DFT results

A surface Al atom (bonded to 9 Al, and to N of the adsorbate; 0.2 Å above the adsorbate-free surface's top heavy atom; one of 2 alike) beside the adsorbed product of the step N2H4 → NH2* + NH2* (N2H4 dissociates at its N-N bond) on clean (111) surface of aluminum (adsorbed at an areal density of 0.91/nm²) was studied in PBEsol ΔSCF on r2SCAN+rVV10 geometries (remark: its lab check passed, but had no case like this; the product may have lower forms), where its EB(Al 2p3/2) (EF = 0, calibrated to one experimental line) equals 73.06 eV and its Al 2p3/2 binding energy shift relative to the substrate peak equals 0.42 eV.

Within HSE06 ΔSCF on r2SCAN+rVV10 geometries, a surface Al atom (bonded to 3 N, and to Cl of the adsorbate; 1.7 Å below the adsorbate-free surface's top heavy atom; one of 2 alike) beside intact adsorbed AlCl3 on (0001)-oriented AlN with three-quarters of a monolayer of fluorine atoms, referenced to the topmost aluminum layer (adsorbed at an areal density of 1.00/nm²) (remark: its lab check passed, but had no case like this; the slab has an unscreened polarization field; partly dissociated, with a bond stretched by over 18%; the slab's own field lowers the top's lines by roughly 0.55 eV against the substrate's; its calibration, in a metal, may not carry over; at best metastable, as a reacted form is lower; a bond of the surface opens) is found to have an Al 2p3/2 BE (vs. E_vac of the adsorbate-free surface, one-point calibration to experiment) of 80.23 eV.

Within PBEsol ΔSCF on r2SCAN+rVV10 geometries, a surface Al atom (bonded to 4 O and F, and to O of the adsorbate; 1.8 Å below the adsorbate-free surface's top heavy atom) beside intact adsorbed H2O2 on amorphous Al2O3 with 7.2 F atoms/nm² (adsorbed at an areal density of 0.90/nm²) (remark: its lab check passed, but had no case like this; one small patch, and a learned potential made the glass; the surface is metastable, as it has a lower form; its calibration, in a metal, may not carry over; a bond of the surface opens) is found to have an Al 2p3/2 BE (vs. E_vac of the adsorbate-free surface, one-point calibration to experiment) of 81.56 eV.